Simulation summary

[LDA] fergusonite NbLaO4 (space group C2/c), phosphorus-on-oxygen substitution (site 2 of 2), 1 in 16: total spin magnetic moment of the cell = 1 μ_B, maximum site-projected spin moment = 0.297 μ_B
[PBEsol] TaNb4VN6 (space group R3), neutral Ta vacancy, 48-atom cell, from the pure elements: ΔE_f = 2.60 eV
[RS-DDH] FeLiSiO4 (space group Pc), zinc-on-lithium substitution, 1 in 4: computed maximum gap around the Fermi energy = 1.834 eV, computed energy of the lowest unoccupied state relative to the highest occupied state = 1.276 eV, total spin magnetic moment of the cell = 19 μ_B, maximum site-projected spin moment = 4.061 μ_B
[r²SCAN+SOC] NbSe2 (space group P6_3/mmc), rhenium-on-niobium substitution (site 1 of 2), 1 in 12 (remark: doubtful: a reported test of magnetic order or of stability may not show what is said of it): density of electronic states g(E) within roughly 0.4 eV on either side of the Fermi level = 0.549 states/eV per atom
[HSE12s] AgScSe2 (space group P2_12_12_1), (001) face, 19.6 Å film: ionization energy = 6.44 eV
[optB88-vdW] LaYPt2 (space group Amm2), Ca substituting for La, 1 in 6: density of electronic states g(E) within roughly 0.4 eV on either side of the Fermi level = 0.652 states/eV per atom
[r²SCAN] Cr4Nb4CN3 (space group Amm2), sulfur-on-nitrogen substitution (site 2 of 2), 1 in 6: density of electronic states g(E) within roughly 0.4 eV on either side of the Fermi level = 0.395 states/eV per atom
[PBEsol] IrRu3 (space group P6_3/mmc), iron-on-ruthenium substitution, 1 in 18: density of electronic states g(E) within roughly 0.4 eV on either side of the Fermi level = 0.855 states/eV per atom, spin polarisation near the Fermi level = 1.61 %, total spin magnetic moment of the cell = 1.302 μ_B, maximum site-projected spin moment = 1.603 μ_B